Simulation summary

formula	space group	case	functional	remark	result
beta-silicon nitride	-	Ge_Si–Hf_Si, spin state with total moment 1 μB for defect charge -1 and 0 μB for defect charge -2, metastable form of the defect at charge -1	DD-r2SCAN	it has rearranged away from the named sites; one charge is never the lowest (negative U); one vibration describes it poorly; such values missed their lab check	Huang–Rhys factor S for relaxation in charge state -1 from the geometry of charge state -2 63; energy of the effective phonon mode at charge -1, 1D configuration coordinate for the -1/-2 transition 22 meV; Huang–Rhys factor S for relaxation in charge state -2 from the geometry of charge state -1 68; energy of the effective phonon mode at charge -2, 1D configuration coordinate for the -1/-2 transition 18 meV; emission FWHM at 0 K for electron capture in charge state -1 0.41 eV; FWHM at 0 K of the luminescence from hole capture by a centre of charge -2 0.40 eV
baddeleyite-type hafnia	-	F_O–In_Hf, on O bonded to 3 Hf at 2.08 Å on average, magnetization 1 μB per cell at charge -1 and 0 μB per cell at charge -2	HSE	one charge is never the lowest (negative U); it has rearranged away from the named sites; one vibration describes it poorly; from an extrapolated curve; such values missed their lab check	Huang–Rhys factor S for relaxation in charge state -2 from the geometry of charge state -1 62
alpha-quartz SiO2	P3221	F on O's site next to S on O's site, net spin 1 μB at charge 0 and 0 μB at charge -1, in a metastable form at charge -1	HISS	one charge is never the lowest (negative U); one vibration describes it poorly; such values missed their lab check	Huang–Rhys factor S for relaxation in charge state 0 from the geometry of charge state -1 130; energy of the effective phonon mode at charge 0, 1D configuration coordinate for the 0/-1 transition 20 meV; Huang–Rhys factor S for relaxation in charge state -1 from the geometry of charge state 0 58; energy of the effective phonon mode at charge -1, 1D configuration coordinate for the 0/-1 transition 26 meV; emission FWHM at 0 K for electron capture in charge state 0 0.51 eV; FWHM at 0 K of the luminescence from hole capture by a centre of charge -1 0.65 eV
zinc-blende gallium arsenide	-	point defect F_As, total magnetic moment 1 μB for q = +1 and 0 μB for q = 0	r²SCAN	one charge is never the lowest (negative U); it has rearranged away from the named sites; one vibration describes it poorly; from an extrapolated curve; such values missed their lab check	Huang–Rhys factor S for relaxation in charge state +1 from the geometry of charge state 0 68
beta-gallium(III) oxide	-	S_O–Hᵢ, on O bonded to 3 Ga at 1.91 Å on average, magnetization 0 μB per cell at charge +3 and 1 μB per cell at charge +2	DD-r2SCAN	a lower electronic state was found; one charge is never the lowest (negative U); the pair isn't bound at some charges; one vibration describes it poorly; such values missed their lab check	Huang–Rhys factor S for relaxation in charge state +3 from the geometry of charge state +2 47; energy of the effective phonon mode at charge +3, 1D configuration coordinate for the +3/+2 transition 67 meV; energy of the effective phonon mode at charge +2, 1D configuration coordinate for the +3/+2 transition 37 meV